We ran HSE06 on a pair made of the Li interstitial and substitutional Sn on the Hf site in baddeleyite-type HfO2 (M_tot = 0 μ_B at q = +1, M_tot = 1 μ_B at q = 0) (remark: one charge is never the lowest (negative U); the host also self-traps holes; such barriers missed their lab check, and real ones can be far lower) and found that its classical thermal barrier for hole capture from the 1D configuration-coordinate model, starting charge state 0 is 2.47 eV.
When N2H4* → 2 NH2* over rhodium(211) bearing 1.7 (EtCp) per nm² (in-plane cell area 1.78 nm²) is calculated with harmonic transition-state theory on rev-vdW-DF2 (remark: this method missed its lab check on clean surfaces' barriers; any barrier to entering the layer is left out), the log10 of the reactive sticking coefficient at 300 °C, neglecting site blocking by the layer is 0.0.
We ran LAK on r2SCAN geometries on an O atom (neighbours Zn at 2.13 Å (which has 4 O), In at 2.16 Å (6 O), In at 2.16 Å (5 O), In at 2.24 Å (6 O); 1.73 Å from the defect) at an O vacancy (charge +2; the missing O was bonded to 3 In and 1 Zn; nearest metals Zn at 2.0 Å, In at 2.4 Å, In at 2.5 Å, In at 2.6 Å and In at 3.3 Å) in non-crystalline In-Zn oxide of metal composition In:Zn = 2:1 (remark: such values missed their lab check; a learned potential made the glass) and found that its C_Q(¹⁷O) is 2.50 MHz and its asymmetry η_Q of the quadrupole coupling tensor is 0.33.
We ran r2SCAN+rVV10 on the reaction SiHCl3(g) + H* → SiHCl2* + HCl(g) (exchange with a surface group; the molecule's Si atom gives one of its own H atoms to the leaving group, and takes the surface's) at a surface Sn atom next to Ge on H-covered Ge(001)-2×1 (2.56 nm² cell) (remark: not checked against measurements) and found that its activation energy from an intermediate is 1.72 eV, its E_TS relative to separated reactants is 1.37 eV, its activation energy of the reverse reaction starting from the adsorbed products is 1.12 eV and its E_a,overall incl. desorption (largest energy increase from any state to a later one) is 1.72 eV.
We ran ωB97M-V/SMD//B3LYP-D4 on the wet chemical oxidation of the Si-Si bond of Si(OH)3-Si(SiH3)3 (Si cluster model) with aqueous H2O2 (microsolvated by 3 additional H2O, c(etchant) = 1 mol/L, oxidation in multiple steps) (remark: this method missed its lab check) and found that its electronic complexation energy (reactant complex minus separated reactants) is -48.1 kJ/mol, its relative electronic energy of TS1 (Si–O formation and H transfer, separated reactants set to zero) is 6.3 kJ/mol, its E_elec rel. to isolated reactants (INT, adduct) is 6.3 kJ/mol, its electronic energy of the second transition state relative to the separated reactants (Si-O forms, Si-Si breaks, O-O breaks and 2 H transfers) is 28.4 kJ/mol and its product complex (PC) electronic energy relative to infinitely separated reactants is -566.6 kJ/mol.
When an O atom (bonded to 2 In and 2 Zn; 3.76 Å from the defect) at an O vacancy holding two H (charge +2; as one H on metal and a hydroxyl; the missing O was bonded to 3 In; nearest metals In at 2.0 Å, In at 2.1 Å, In at 2.3 Å, Zn at 3.4 Å and In at 3.6 Å) in amorphous In-Zn oxide (In:Zn = 5:1) is calculated with r²SCAN (remark: not checked against measurements; a learned potential made the glass; without the cell's charged background, about 0.2 eV higher per unit of positive charge; with the core hole its sign may differ), the initial-state ΔBE(O 1s) vs. the O mean in the defect-free film is 0.06 eV and the defect-induced initial-state shift in the O 1s binding energy of the same atom is 0.22 eV.
We ran HSE06 on r2SCAN geometries on F-43m InSb containing 4.5×10²⁰ cm⁻³ of Te_Sb defects (3.12% of Sb sites) (neutral dopants in a periodic supercell, lattice constants fixed at the undoped r2SCAN+rVV10 values, without SOC) (remark: this method missed its lab check) and found that its computed change in E_g with doping (host-like valence edge to host-like conduction edge) is -0.015 eV.
We ran r²SCAN on an O atom (bonded to 1 In and 2 Ga; 2.78 Å from the defect) at interstitial H (charge -1; as H on metal; nearest metals Ga at 1.7 Å, Zn at 1.9 Å, Zn at 2.6 Å, Ga at 3.1 Å and Ga at 3.3 Å) in amorphous indium gallium zinc oxide with an atomic ratio of In:Ga:Zn = 1:4:1 (remark: such values missed their lab check; a learned potential made the glass; usually not the lowest form at this charge) and found that its C_Q(¹⁷O) is 5.20 MHz and its asymmetry η_Q of the quadrupole coupling tensor is 0.48.
When an α-In2Se3-type monolayer of GaInS2Se (S-Ga-Se-In-S from the bottom) (relaxed from a polar start, fourfold metal below and sixfold above) is calculated with LDA (remark: not checked against measurements), the lattice constant is 3.751 Å, the distance between the top and bottom atomic planes is 6.25 Å, the middle-anion height above the mean metal plane is 0.286 Å, the OOP 2D polarization (positive when pointing up) is -12.71 pC/m and the electrostatic potential step ΔV (upper minus lower vacuum) is -1.435 V.
We ran harmonic transition-state theory on rev-vdW-DF2 on the reaction HfCpCl3* → HfCl3* + (Cp)* on Hf/N-terminated HfN(100) (remark: this method missed its lab check on barriers; DFT didn't follow the whole path) and found that its log₁₀ of the forward rate constant k_f (s⁻¹) at 200 °C is 5.1, its log₁₀ of the forward rate constant k_f (s⁻¹) at 300 °C is 6.5, its log₁₀ of the forward rate constant k_f (s⁻¹) at 400 °C is 7.6, its log₁₀(k_−1/s⁻¹), reverse step, per site with θ = 1 for each reacting adsorbate, T = 300 °C is 8.8 and its log10 of the reactive uptake coefficient per gas-surface collision at T = 300 °C is 0.0.
We ran PBEsol on HSE06 geometries on substitutional Co on the Ga site in GaAs (charge -1, spin 3/2, about Td symmetry, nucleus: Ga with 4 As at 2.43 to 2.46 Å, 3.98 Å from the atom with the most spin, mean of 12 alike) (remark: the isotropic part lacks core polarization) and found that its A_iso(⁶⁹Ga) is 13.8 MHz and its axial hyperfine coupling constant b of ⁶⁹Ga (with A∥ = a + 2b) is 1.05 MHz.
When the etch step *AlCl + HCl(g) → *AlCl-Cl + H (on 1 Cl) (HCl splitting its H-Cl bond; once the site has reacted with 1 HCl) on bare a-Al2O3 (Al site with starting neighbours O 1.71 Å, O 1.79 Å, O 1.82 Å, Cl 2.11 Å, cell area 1.11 nm²) is calculated with r2SCAN+rVV10 (remark: not checked against measurements; one patch of a glass that a learned potential made; other bonds change too), the lowest-energy-product ΔE for the same dissociation, from separated reactants, bonding may differ from the equation is -0.98 eV.
When the Au interstitial in GaN (charge 0, spin 1/2, about C1 symmetry, nucleus: Ga with 2 N at 1.90 to 1.91 Å, 1 Au at 2.29 Å and 3 Ga at 2.50 to 2.72 Å, part of the defect and with the most spin) is calculated with HSE06 (remark: the isotropic part lacks core polarization), the principal value of A(⁶⁹Ga) closest to zero is 2889 MHz, the ⁶⁹Ga A-tensor eigenvalue of intermediate magnitude is 2891 MHz and the largest-magnitude principal value of the ⁶⁹Ga hyperfine tensor is 3164 MHz.
When the aqueous etch step in which H2O cleaves the Ge-Ge bond of Ge(GeH3)2(OH)-GeH3 (cluster model of Ge) with assistance from H3PO4 (adduct-free direct pathway, 1 M etchant, 3 added explicit waters) is calculated with r2SCAN-D4/SMD//B3LYP-D4 (remark: this method missed its lab check), the Gibbs energy change ΔG for forming the prereaction complex from the separated reactants at 25 °C is 18.8 kJ/mol, the Gibbs energy of TS1 with respect to the separated reactants at 25 °C, step with Ge-O bond formation, Ge-Ge bond scission and 2 H transfers is 140.1 kJ/mol, the intermediate free energy referenced to the free reactants (bond broken, entering group bonded to the centre, 25 °C) is 127.5 kJ/mol and the ΔG of the product complex vs. separated reactants (25 °C) is 13.7 kJ/mol.
We ran r2SCAN-D4//ωB97X-D3(BJ) on gaseous CrCp(CO)(NO)⁺ (doublet, cation of: carbonyl(cyclopentadienyl)(nitrosyl)chromium) (remark: a ground state's spin is unsure) and found that its sextet–doublet electronic energy difference, E(sextet) − E(doublet) is 0.82 eV.
When cubic SrTiO3 (Pm-3m) with Sn on 12.5% of the Ti sites (2.1×10²¹ cm⁻³) (periodic array of neutral dopants, at the undoped r2SCAN lattice, no spin-orbit coupling) is calculated with r²SCAN (remark: not checked against measurements), the computed undoped host band gap is 2.279 eV.
When a Ge dangling bond with three O back-bonds plus an added F atom near the interface between GeO2 and Ge(001) (depth in a-GeO2 = 3.6 Å, relative to interface 2) is calculated with HISS (remark: one site in one model; the site was built around H, so may be tight; a lower structure may be missing; not checked against measurements), the binding energy relative to an isolated F atom with the Fermi level at the Ge valence band maximum (positive = bound) is 5.22 eV and the E_b vs. free F atom (E_F = E_C of Ge, positive if bound) is 5.31 eV.
We ran r²SCAN on a pair made of substitutional Ti on the Zr site and substitutional C on the O site in baddeleyite (ZrO2) (charge +4, at a 3-fold site of O, C1 symmetry, local vibrational mode: the highest of 2, mainly a stretch of O-C) (remark: its lab check passed, but had no case like this; the structure may be metastable in r2SCAN) and found that its harmonic isotope shift ν(¹³C) − ν(¹²C) for substitution of the defect C atom is -34.4 cm^-1 and its Δω_harm (¹⁶O → ¹⁸O at an O site 1.26 Å from the defect C) is -30.8 cm^-1.
We ran one-shot HSE06 on r2SCAN+rVV10 orbitals and geometries on an isolated slab with 5 metal-atom layers built from bulk ferroelectric Pca21 Hf0.5Zr0.5O2 in the (111) orientation (polar axis ∥ c, Hf–Zr alternating planes, -1.5% biaxial strain, 1(OH⁻ on +P face + H⁺ on −P face) per 44 Å²) (remark: not checked against measurements; the bare film is only metastable) and found that its E_ads per charge pair put on the faces of the bare film by taking up H2O (negative if favourable) is -2.110 eV.
When Zn interstitial at the perfect screw (0°) dislocation in Si in #227 (Burgers vector 1/2⟨110⟩, line along ⟨110⟩, core structure: glide set, reconstructed with a double period, one defect per 15.4 Å of line) is calculated with HSE06 on r2SCAN geometries (remark: not checked against measurements), the equilibrium charge state q at the dislocation core for E_F = E_VBM + E_g/2 is 0.00 e, the equilibrium charge state q in the bulk for E_F = E_VBM + E_g/2 is 1 e, the Fermi level above the bulk VBM at which the defect at the core changes between charge states +1 and 0 is 0.29 eV, the charge transition level ε(+2/+1) in the bulk, relative to the VBM is 0.34 eV and the charge transition level ε(+1/0) in the bulk, relative to the VBM is 0.74 eV.
When GeTe in #160 (polar rhombohedral structure, shear on the (11-20) plane along [-1101], other stress components relaxed) is calculated with r²SCAN (remark: the structure may change to another form before the highest stress), the separation of the germanium–tellurium neighbours most extended by the load when sheared to 5.7% strain is 3.510 Å, the separation of the germanium–tellurium neighbours most extended by the load when sheared to 6.1% strain is 3.527 Å, the separation of the germanium–tellurium neighbours most extended by the load when sheared to 7% strain is 3.571 Å, the separation of the germanium–tellurium neighbours most extended by the load when sheared to 8.8% strain is 3.654 Å, the separation of the germanium–tellurium neighbours most extended by the load when sheared to 10.5% strain is 3.744 Å and the separation of the germanium–tellurium neighbours most extended by the load when sheared to 11.3% strain is 3.790 Å.
We ran HSE06 on a pair made of substitutional Si on the In site and substitutional Mo on the In site in cubic In2O3 (charge +2, spin 1, on the In site with 6 O at a mean 2.19 Å and the In site with 6 O at a mean 2.19 Å, about C1 symmetry, nucleus: In with 6 O at 2.13 to 2.29 Å, 3.34 Å from the atom with the most spin) (remark: the isotropic part lacks core polarization) and found that its principal ¹¹⁵In hyperfine coupling constant of smallest magnitude is 113 MHz, its A(¹¹⁵In) principal value (second largest in magnitude) is 113 MHz and its A(¹¹⁵In) principal value (largest in magnitude) is 120 MHz.
We ran ωB97M-V//ωB97X-D3(BJ) on the gas-phase insertion MoBr4 + SiF2 → Mo(SiBrF2)Br3 and found that its Eckart tunneling correction factor for the highest transition state at 100 °C is 1, its Eckart tunneling correction factor for the highest transition state at 200 °C is 1, its Eckart tunneling correction factor for the highest transition state at 300 °C is 1 and its Eckart tunneling correction factor for the highest transition state at 400 °C is 1.
When a Ga vacancy near the interface of pseudomorphic In0.5Ga0.5As on InP(001) (5.2 Å into the In0.5Ga0.5As from interface 1, at a site bonded to 4 As) is calculated with HSE06 (remark: one site in one model; the defect moves or rebonds away from this site; not converged with the cell's size; this method missed its lab check), the effective Hubbard correlation energy U of the defect at charge +2 is -0.67 eV and the effective Hubbard correlation energy U of the defect at charge +1 is 1.44 eV.
When the abstraction Ga(C2H5)3(g) + CH3(g) → Ga(C2H4)(C2H5)2(g) + CH4(g) is calculated with ωB97M-V//ωB97X-D3(BJ) (remark: this method missed its lab check on activation energies), the doublet TS enthalpy relative to isolated reactants (T = 298 K) is 43.6 kJ/mol.
We ran rev-vdW-DF2 on the reaction CC(CF3)O* → CF3CO* + C* on Ir(100) and found that its breaking C–C bond length in the transition state is 2.01 Å, its ν_imag of the transition state (magnitude, slab frozen) is 341 cm^-1, its q_Bader(ads) at the TS is -0.81 e and its ZPE(TS) − ZPE(reactant state) is -0.05 eV.
When 5L WS2 with AbA-BcB-CaC-AbA-CaC stacking (stacking notation starts at the bottom, capitals mark anions) is calculated with optB86b-vdW (remark: not checked against measurements; this method probably binds layers somewhat too strongly), the binding energy per interface between layers is 25.10 meV Å⁻².
When C2H5 adsorbed on the (0001) surface of Ru precovered with 1.9 chd per nm² (1.59 nm² cell, chd: 1,3-cyclohexadiene) is calculated with r2SCAN+rVV10//rev-vdW-DF2 (remark: the same calculation in rev-vdW-DF2 missed its lab check on clean surfaces; the clean surface's cell may differ in width), the ΔΔE_ads vs. clean surface (positive = weaker binding) is 0.25 eV.
We ran PBEsol on the band of the O-H stretch of OH bonded to Al (one mode per cell) at the reacting site after the step O-H* + MoO2Cl2 → O-MoO2Cl* + HCl on AlN(10-10), with one OH on each top Al and one H on each top N (0.9 nm² cell) (remark: not checked against measurements; the product may have lower forms; rough, from few k-points) and found that its IR intensity per cell summed over both in-plane directions is 58 km/mol.
We ran r²SCAN on an O atom (bonded to 4 In; 3.54 Å from the defect) at an O vacancy holding two H (charge +2; as one H on metal and a hydroxyl; the missing O was bonded to 2 In and 1 Ga; nearest metals Ga at 1.8 Å, In at 2.0 Å, In at 2.3 Å, In at 3.2 Å and In at 3.5 Å) in amorphous indium gallium zinc oxide with an atomic ratio of In:Ga:Zn = 10:1:1 (remark: such values missed their lab check; a learned potential made the glass) and found that its C_Q(¹⁷O) is 2.33 MHz and its asymmetry η_Q of the quadrupole coupling tensor is 0.23.
We ran HSE06 on r2SCAN+rVV10 geometries on antipolar orthorhombic (Pbca) HfO2 with Se on 1.56% of the anion sites (Hf32O63Se periodic cell, no epitaxial constraint, relaxed lattice) (remark: not checked against measurements) and found that its computed VBM–CBM gap (counting any defect levels) is 4.44 eV.
When the ligand transfer F* + SnCl4 → Cl* + SnFCl3, which hands Cl to a top Mg atom (originally bonded to 5 F) on MgF2(110) facet (surface area of 1.58 nm² per cell) is calculated with r2SCAN+rVV10 (remark: the product has a lower form), the r(Cl–Mg) for the newly formed bond, product is 2.44 Å.